DFT results

We ran r2SCAN+rVV10 on a gain peak (mostly the rock of CH3 bonded to N) in the infrared difference spectrum (after less before, reacting groups only, field normal to the surface, 20 cm-1 line width) of the step Si-H* + Hf(NEtMe)4 → Si-Hf(NEtMe)3* + HNEtMe on Si(100)-(2×1)-H phase with all dimers doubly occupied as H–Si–Si–H (slab model with a cell area of 1.2 nm²) (remark: the product may have lower forms) and found that its harmonic frequency is 1242 cm-1.

We ran rev-vdW-DF2 on the band of the rock of CH3 bonded to Si (mixed with the motion of the slab's own bonds; the higher in wavenumber of 2 such; 11 modes per cell) on amorphous SiO2 with 4.1 Si-CH3 per nm² (slab model with a cell area of 1.5 nm²) (remark: such values missed their lab check in r2SCAN+rVV10; one small patch, and a learned potential made the glass; less sure, as it couples to atoms that were held) and found that its mean harmonic wavenumber weighted by IR intensity is 798 cm-1.